Computed values

gaseous CoCp(vtms)⁻, doublet, anion of: (cyclopentadienyl)(vinyltrimethylsilane)cobalt; ωB97X-D3(BJ); zero-point energy correction 6.442 eV
CH₃C on aluminum-terminated D0₂₃-structured ZrAl₃(110); optB88-vdW//rev-vdW-DF2 (remark: the same calculation in rev-vdW-DF2 missed its lab check); formation energy relative to CH₄(g) and H₂(g) 1.89 eV